Simulation summary

compound	symmetry	theory	remark	result
GeSbAsO$_{6}$	P312, No. 149	r2SCAN	-	average electron effective mass 0.52 mₑ
Tl$_{4}$Ta$_{2}$Se$_{11}$	P$\bar{1}$, No. 2	r²SCAN, of the electrons alone, at long wavelengths	-	refractive index anisotropy (Δn) 0.139; optical index n 2.972
ScTaC2	R-3m	r2SCAN	-	electrical resistivity due to phonon scattering at 300 K in the direction of highest conductivity, calculated with r²SCAN 17.91 uOhm cm; ρ$_{max}$/ρ$_{min}$ over crystal directions in r2SCAN 1.03; electrical resistivity due to phonon scattering at 77 K, calculated with Ziman's formula and the r2SCAN functional 1.74 uOhm cm; temperature coefficient of resistivity (TCR) due to electron-phonon scattering at 300 K, calculated with r2SCAN 0.477 % per K; Drude relaxation time at 300 K (r2SCAN) 19.7 fs; ħω_p (r²SCAN) 3.71 eV
KSbTe2	Fdd2	r²SCAN+rVV10	-	formation energy from the elements -0.57 eV per atom
NbO$_{2}$(ClO$_{2}$)	C2, No. 5	r2SCAN	-	clamped-ion dielectric permittivity ε(∞) 4.56
PtThSe	P4/nmm, No. 129	linear response in PBEsol	-	λ$_{ep}$ 0.28
LaCoGeH	P4/nmm, No. 129	PBEsol	-	D$_{calc}$ 7.20 g/cm³; D(E$_{F}$) 0.58 per eV per atom
PdBe$_{4}$Zn	R3m, No. 160	r2SCAN	-	magnetization M 0.00 μ_B/atom
Y3Ge2S3	I4/mmm	r²SCAN+rVV10	-	α$_{sol}$ (flat surface) 53 %; plasmonic figure of merit −ε′/ε″ at 633 nm 0.00; 633 nm reflectivity 37 %; visible light transmittance of a film 10 nm thick 57 %; reflectance contrast between polarisations at 633 nm 2 points; ratio of the second-largest to the largest principal plasma energy 1
Ti2VB4	Imm2	r2SCAN	-	D$_{calc}$ 4.89 g/cm³; signed distance to the hull of all other phases (positive above) 8 meV atom⁻¹; atomization energy per atom 6.52 eV per atom; D(E$_{F}$) 0.33 per eV per atom
L12 Pd3Au	Pm-3m	r2SCAN	the magnetic order is undecided	largest atom-resolved magnetic moment 0.25 μB; magnetisation μ$_{0M}$ 0.14 T; abs(P(E$_{F}$)) 34 %; E(lowest non-FM order) − E(FM) 3 meV per magnetic atom
LiTa$_{3}$C$_{4}$	Pm$\bar{3}$m, No. 221	r2SCAN	-	calculated band gap 0.00 eV